Simulation summary

r2SCAN+rVV10 run on magnesium cobalt telluride MgCoTe₃ [P2₁/m] finished: mass density = 6.32 g/cc, decomposition energy (negative if stable) = 86 meV/atom, cohesive energy of the solid = 3.30 eV per atom, DOS at E_F = 0.31 per eV per atom
r2SCAN+U run on copper vanadium oxide Cu₄VO₄ [P2₁/m] finished: mass density = 6.15 g/cc, decomposition energy (negative if stable) = 42 meV/atom
r2SCAN+U run on barium iron oxide BaFe₂O₄ [R-3m] finished: mass density = 4.78 g/cc, decomposition energy (negative if stable) = 106 meV/atom; vs experiment: BaFe2O4 (hexagonal, P63/mmc): density 4.78 g/cm³ (298 K, X-ray)
r²SCAN run on manganese palladium arsenide Mn₁₃Pd₇As [Imm2] finished: mass density = 8.18 g/cc, cohesive energy of the solid = 3.87 eV per atom, DOS at E_F = 0.56 per eV per atom
r²SCAN run on cobalt tin silicide Co₃SnSi [Pmmm] finished: mass density = 8.32 g/cc, decomposition energy (negative if stable) = 309 meV/atom, cohesive energy of the solid = 4.31 eV per atom, DOS at E_F = 0.60 per eV per atom
r²SCAN run on LiSr2IO6 [I4/m] finished: mass density = 5.42 g/cc, cohesive energy of the solid = 4.37 eV per atom
r2SCAN+rVV10 run on Bi₂Al₄O₈(O₂) [Pnma], without spin polarization finished: mass density = 6.16 g/cc, cohesive energy of the solid = 5.52 eV per atom
r²SCAN run on Mn₄IrSi₃N₈ [P-4] finished: mass density = 5.80 g/cc, cohesive energy of the solid = 5.20 eV per atom, DOS at E_F = 0.028 per eV per atom
PBEsol run on MoPt2-type CrNi₂ finished: mass density = 8.90 g/cc, decomposition energy (negative if stable) = -22 meV/atom, DOS at E_F = 1.02 per eV per atom
r²SCAN run on niobium cobalt germanide Nb₅Co₄Ge [C2/m] finished: mass density = 8.53 g/cc, decomposition energy (negative if stable) = 130 meV/atom, cohesive energy of the solid = 5.61 eV per atom, DOS at E_F = 0.71 per eV per atom
r²SCAN run on aluminum oxide Al₃O₄ [C2/m] finished: mass density = 3.47 g/cc, decomposition energy (negative if stable) = 76 meV/atom, cohesive energy of the solid = 6.24 eV per atom, DOS at E_F = 0.02 per eV per atom
r²SCAN run on yttrium palladium ruthenium oxide YPdRuO₅ [P2/m] finished: mass density = 6.65 g/cc, decomposition energy (negative if stable) = 114 meV/atom, cohesive energy of the solid = 5.36 eV per atom
PBEsol run on indium silicide In₅Si₂ [Cmcm] finished: mass density = 6.18 g/cc, DOS at E_F = 0.35 per eV per atom
r2SCAN+rVV10 run on titanium tin arsenide TiSn₂As₄ [R-3m] finished: mass density = 6.45 g/cc, decomposition energy (negative if stable) = 235 meV/atom, cohesive energy of the solid = 3.57 eV per atom, DOS at E_F = 0.63 per eV per atom
r²SCAN run on LiVSiO₄ [Cmcm] finished: mass density = 3.67 g/cc, decomposition energy (negative if stable) = 23 meV/atom, cohesive energy of the solid = 5.93 eV per atom
r2SCAN+rVV10 run on magnesium phosphide Mg₃P₂ [P-3m1] finished: mass density = 2.32 g/cc, cohesive energy of the solid = 3.29 eV per atom; vs experiment: Mg3P2 (Ia-3): density 2.055 g/cm³
r²SCAN run on iridium silicide Ir₂Si₃ [C2/c] finished: mass density = 10.69 g/cc, decomposition energy (negative if stable) = 105 meV/atom, cohesive energy of the solid = 6.23 eV per atom, DOS at E_F = 0.23 per eV per atom
r2SCAN+rVV10 run on Mg₂GaPN₄ [Pc] finished: mass density = 3.89 g/cc, cohesive energy of the solid = 4.74 eV per atom
r²SCAN run on Cd2Sc2O5 [P-1] finished: mass density = 5.62 g/cc, decomposition energy (negative if stable) = 69 meV/atom, cohesive energy of the solid = 5.34 eV per atom
r²SCAN run on LiAgZr2N2S2 [Pm] finished: mass density = 4.89 g/cc, cohesive energy of the solid = 5.41 eV per atom
r2SCAN+rVV10 run on Rb6Hg3PbSn2 [Cmcm] finished: mass density = 5.56 g/cc, decomposition energy (negative if stable) = 63 meV/atom, cohesive energy of the solid = 1.67 eV per atom, DOS at E_F = 0.05 per eV per atom
r²SCAN run on europium tantalum sulfide EuTa₂S₆ [P2₁/c] finished: mass density = 5.68 g/cc, decomposition energy (negative if stable) = -3 meV/atom, cohesive energy of the solid = 5.39 eV per atom, DOS at E_F = 0.53 per eV per atom
r²SCAN run on silver zinc oxide Ag₃ZnO₂ [P-4m2] finished: mass density = 7.98 g/cc, decomposition energy (negative if stable) = 109 meV/atom, cohesive energy of the solid = 3.15 eV per atom, DOS at E_F = 0.53 per eV per atom
r²SCAN run on PmScSiO5 [P4/nmm] finished: mass density = 5.64 g/cc, decomposition energy (negative if stable) = 286 meV/atom